Calculated properties

We ran r²SCAN with HSE06 band edges on interstitial molybdenum (Mo_i) in Dy2O3 (Ia-3) (growth conditions chosen to minimise the dopant's formation energy, Mo chemical potential 0 eV referenced to the element) (remark: a lower state may be missing; the guest's 4f shell is frozen; not checked against measurements) and found that its formation energy with Fermi level at valence band top (charge +2) is -2.06 eV, its formation energy with Fermi level at valence band top (charge +1) is 1.10 eV and its formation energy with Fermi level at valence band top (charge 0) is 5.28 eV.
We ran r²SCAN with HSE06 band edges on an arsenic-for-beryllium substitution (As_Be) in wurtzite BeO (optimal growth conditions for doping, As at 0 eV and Be at -3.85 eV on a chemical-potential scale where the pure elements are 0) (remark: an unsure finite-size correction; not checked against measurements) and found that its formation energy with Fermi level at valence band top (charge +3) is -4.32 eV, its formation energy with Fermi level at valence band top (charge +2) is -1.41 eV, its formation energy with Fermi level at valence band top (charge -3) is 27.64 eV and its formation energy with Fermi level at valence band top (charge -5) is 45.34 eV.
We ran r²SCAN with HSE06 band edges on a ruthenium-for-cadmium substitution (Ru_Cd) in zincblende CdS (F-43m) (optimal growth conditions for doping, Ru at 0 eV and Cd at -0.56 eV on a chemical-potential scale where the pure elements are 0) (remark: an unsure finite-size correction; not checked against measurements) and found that its formation energy with Fermi level at valence band top (charge +3) is 0.62 eV.
When Cr on Mg's site in MgAl2O4 spinel (Fd-3m) (with the pure elements as reservoirs) is calculated with hybrid DFT (HSE06) (remark: a hybrid suits this metal reservoir poorly; not checked against measurements), the formation energy with Fermi level at valence band top (charge -1) is 9.08 eV.
We ran r²SCAN with HSE06 band edges on a strontium-for-carbon substitution (Sr_C) in 4H-SiC (P63mc) (2a site, 4-fold coordinated by Si, average neighbour distance 1.89 Å, at the chemical potentials giving the lowest formation energy, μ_Sr = -0.88 eV and μ_C = -0.41 eV referenced to the elements) (remark: not converged with the cell's size; an unsure finite-size correction; not checked against measurements) and found that its formation energy with Fermi level at valence band top (charge +6) is 6.17 eV, its formation energy with Fermi level at valence band top (charge +4) is 5.92 eV, its formation energy with Fermi level at valence band top (charge +3) is 6.53 eV and its formation energy with Fermi level in mid gap is 11.23 eV.
When interstitial boron (B_i) in A-La2O3 (growth conditions chosen to minimise the dopant's formation energy, B chemical potential -0.4 eV referenced to the element) is calculated with r²SCAN with HSE06 band edges (remark: a lower state may be missing; not checked against measurements), the formation energy with Fermi level at valence band top (charge +3) is -8.10 eV, the formation energy with Fermi level at valence band top (charge +1) is 0.07 eV, the formation energy with Fermi level at valence band top (charge 0) is 3.99 eV, the formation energy with Fermi level at valence band top (charge -1) is 7.91 eV, the formation energy with Fermi level at valence band top (charge -2) is 12.39 eV and the formation energy with Fermi level at valence band top (charge -3) is 16.54 eV.
When interstitial platinum (Pt_i) in rhombohedral GeTe (growth conditions chosen to minimise the dopant's formation energy, Pt chemical potential -1.45 eV referenced to the element) is calculated with r²SCAN+rVV10 with HSE06 band edges (remark: a lower state may be missing; not checked against measurements), the formation energy with Fermi level at valence band top (charge +2) is 2.79 eV, the formation energy with Fermi level at valence band top (charge 0) is 2.15 eV and the formation energy with Fermi level in mid gap is 2.15 eV.
We ran r²SCAN with HSE06 band edges on W on Ga's site in wurtzite GaN (P63mc) (in the growth that favours it most, with chemical potentials relative to the elements of 0 eV for W and -0.27 eV for Ga) (remark: an unsure finite-size correction; not checked against measurements) and found that its formation energy with Fermi level at valence band top (charge +3) is -2.85 eV.